Computed values

| Formula | Space group | System | Method | Result |
|---|---|---|---|---|
| TiRu2PtAl2 | Cmmm, no. 65 | - | PET-OMAD-S (machine-learned potential) | formation energy per atom -0.86 eV/atom |
| Cr3N2 | R-3m, no. 166 | keeping the Mo3N2 lattice | DFT (PBEsol) | frequency of the lowest Γ-point optical mode (negative values denote imaginary frequencies) 130.6 cm-1 |